Calculated properties

| crystal | theory | EFG Vzz (Na) [×10²¹ V/m²] | EFG asymmetry parameter η at the Na site | magnitude of e²qQ/h at the Na site [MHz] | max. NQR freq. (Na) [MHz] | EFG Vzz (Sc) [×10²¹ V/m²] | EFG asymmetry parameter η at the Sc site |
|---|---|---|---|---|---|---|---|
| NaO₆ScSi₂ pyroxene | r2SCAN | 1.38 | 0.45 | 3.46 | 1.79 | 1.03 | 0.33 |